Q: What does HSE06@PBE give for a sheet of 10H-lead diiodide (layer count 3)?
A: The electron affinity (EA) is 3.7 eV.

Task: estimate the PBEsol result for a (11-20) film of InGaNAs (about 7 Å thick (on the ordered crystal's own axes)).
Answer: electron affinity (EA) 4.4 eV

Q: What does PBE+D3(BJ) give for a sheet of Nb2SeS3Br4 (Cm) (1 layer)?
A: The electron affinity (EA) is 4.2 eV.

Task: estimate the WC result for the (11-20) facet of In2PAs (P3m1) (6.4 Å thin film).
Answer: electron affinity (EA) 4.2 eV